Calculated properties

Calculations on BaSrTe2 [P4/mmm] with GGA-PBEsol (remark: without LO-TO splitting) yield a top zone-centre optical mode of 120 1/cm.
With GGA-PBEsol, we obtain for IrVSb [F-43m] (at 2.5 GPa) (remark: without LO-TO splitting) a top zone-centre optical mode of 219 1/cm.